DFT results

Formula & System & Method & Remark & Electronic energy of INT1 (adduct) relative to the isolated reactants [kJ mol⁻¹] \\
\hline
the aqueous cleavage of the Si-O bond of Si(OH)2-O in the ring Si(OH)2O(SiH2O)4 (a cluster model of SiO2) by H3PO4 & 3 further explicit waters, etchant at 1 mol/L, associative path & ωB97M-V/SMD//B3LYP-D4 & this method missed its lab check & -27.3 \\